Calculated properties

[LAK on r2SCAN+rVV10 geometries] 2H-MoTe2 (P63/mmc) with 12.5% of the Mo atoms replaced by Nb (1.6×10²¹ cm⁻³), bulk layered material, ordered neutral dopants, lattice constants fixed at pristine r2SCAN+rVV10 values, SOC neglected (remark: not checked against measurements): total magnetization per dopant atom = 0.56 Bohr magnetons, magnetisation projected onto the Nb atom = 0.04 Bohr magnetons
[TASK on r2SCAN geometries] InAlP2 (space group P-4m2) in which Ge replaces 6.25% of the Al atoms (6.8×10²⁰ cm⁻³), ordered-alloy model without spin-orbit coupling, periodic arrangement of neutral dopant atoms, undoped bulk r2SCAN cell dimensions (remark: not checked against measurements): total magnetization per dopant atom = 1 Bohr magnetons, magnetisation projected onto the Ge atom = 0.21 Bohr magnetons, local magnetic moment on the neighbors of Ge = 0.32 Bohr magnetons
[LAK on r2SCAN geometries] InAlP2 (space group P-4m2) in which Sn replaces 6.25% of the Al atoms (6.8×10²⁰ cm⁻³), ordered-alloy model without spin-orbit coupling, periodic arrangement of neutral dopant atoms, undoped bulk r2SCAN cell dimensions (remark: not checked against measurements): total magnetization per dopant atom = 1 Bohr magnetons, magnetisation projected onto the Sn atom = 0.17 Bohr magnetons, local magnetic moment on the neighbors of Sn = 0.34 Bohr magnetons
[DFT-r2SCAN] cubic BN (F-43m) with C at 1.56% of the B positions and a dopant density of 1.3 × 10²¹ /cm³, neutral dopants in a periodic supercell, lattice constants fixed at the undoped r2SCAN values, 3m site symmetry, without SOC (remark: not checked against measurements): total magnetization per dopant atom = 1 Bohr magnetons, magnetisation projected onto the C atom = 0.44 Bohr magnetons, local magnetic moment on the neighbors of C = 0.13 Bohr magnetons
[DFT-r2SCAN] Si3Ge (P-4m2) with Mg on 2.08% of the Si sites (7.5×10²⁰ cm⁻³), ordered alloy, periodic array of neutral dopants, site beside 2 Si and 2 Ge, at the undoped r2SCAN lattice, site symmetry mm2 (remark: not checked against measurements; the moment in the relaxation may come from a coarse k-mesh): total magnetization per dopant atom = 0.77 Bohr magnetons
[LAK on r2SCAN geometries] α-phase Ga2O3 (R-3c) where Ta occupies 1.56% of the Ga sites, dopant density 6.5 × 10²⁰ cm⁻³, neutral dopant array, unrelaxed cell (undoped r2SCAN lattice), site symmetry 1, SOC off (remark: not checked against measurements; another form is close in energy, and other methods may prefer it): total magnetization per dopant atom = 1.03 Bohr magnetons, magnetisation projected onto the Ta atom = 0.73 Bohr magnetons, local magnetic moment on the neighbors of Ta = 0.03 Bohr magnetons
[TASK on r2SCAN geometries] InAlP2 (space group P-4m2) in which Ge replaces 3.12% of the Al atoms (3.4×10²⁰ cm⁻³), ordered-alloy model without spin-orbit coupling, periodic arrangement of neutral dopant atoms, undoped bulk r2SCAN cell dimensions (remark: not checked against measurements): total magnetization per dopant atom = 0.99 Bohr magnetons, magnetisation projected onto the Ge atom = 0.21 Bohr magnetons, local magnetic moment on the neighbors of Ge = 0.32 Bohr magnetons
[LAK on r2SCAN+rVV10 geometries] HfS2 (P-3m1) with Nb replacing 11.1% of the Hf atoms, i.e. 1.7×10²¹ Nb atoms per cm³, bulk layered material, ordered neutral dopants, lattice constants fixed at pristine r2SCAN+rVV10 values, SOC neglected (remark: not checked against measurements; its carriers are neither clearly free nor bound): total magnetization per dopant atom = 1 Bohr magnetons, magnetisation projected onto the Nb atom = 0.65 Bohr magnetons, local magnetic moment on the neighbors of Nb = -0.01 Bohr magnetons